We ran r2SCAN, under hydrostatic pressure on cubic PtSe2 [Fd-3m, #227] and found that its bulk modulus B under hydrostatic conditions is 49 GPa.
When the (103) surface of Fe3Cu3Zn2 [P4/mmm] is calculated with r2SCAN, the electron work function is 4.4 eV.
We ran phonons at Γ and the response to a field (r2SCAN+rVV10) on orthorhombic Sb2Se3 [Pnma] (temperature: 600, bands: hse06, carriers: electrons, doping: 19) and found that its static dielectric constant used in AMSET is 72.2 and its effective energy of the polar optical phonons is 18 meV.
We ran r2SCAN+rVV10 on hexagonal MoB2S4 [P-6m2, #187] and found that its modulus of elasticity in shear is 41 GPa and its elastic modulus is 100 GPa.
We ran phonons alone in r2SCAN, at 300 K on tetragonal AgRh2HfMg2 [P4/mmm, #123] and found that its electron mean free path λ at 300 K (r2SCAN) is 15.5 nm.
We ran Boltzmann equation in r2SCAN+U on orthorhombic Cu7Na9O8 [Amm2, #38] (temperature: 300) and found that its mean phonon thermal conductivity κ_ph at 300 K calculated using r2SCAN with a Hubbard U correction is 2.27 W/m-K, its r2SCAN+U BTE phonon thermal conductivity κ_ph in the direction of poorest heat conduction at 300 K is 1.64 W/m-K, its lattice thermal conductivity anisotropy κ_max/κ_min at 300 K (r2SCAN+U, BTE) is 1.82, its mean phonon Γ/ω at 300 K (r2SCAN+U BTE) is 2.98 % and its proportion of κ_lat due to intermode phonon tunnelling at 300 K (Boltzmann transport, r²SCAN+U) is 15.11 %.
We ran r2SCAN on orthorhombic Li3Na3As2 [Cmce, #64] and found that its magnetic moment per atom is 0.0 μB/atom.
We ran r2SCAN on tetragonal InAgGeTe4 [I-4, #82] and found that its volume per atom is 35 Å³ per atom.